First-principles data

## 2H-MoS2 (P63/mmc) with Sb on 1% of the S sites (3.7×10²⁰ cm⁻³), bulk layered crystal, periodic array of neutral dopants, at the undoped r2SCAN+rVV10 lattice, no spin-orbit coupling
r2SCAN on r2SCAN+rVV10 geometries results
remark: the same calculation in HSE06 missed its lab check
calculated band-gap change ΔEg for jellium hole doping of the pure host to the same carrier concentration: 0.004 eV
m*_opt (undoped host + jellium, same hole concentration): 0.787 m₀
bare plasma energy of the undoped host with the same number of holes in jellium: 0.804 eV